Calculated properties

DFT-PBEsol gives Bi6WO12 in No. 148 (+4.5% shear strain between [1-100] and [11-20]) a lowest zone-center optical phonon frequency (negative if imaginary) of 65.17 1/cm, a mean clamped-ion dielectric constant of 7.173 and an orientationally averaged refractive index in the long-wavelength limit of 2.678.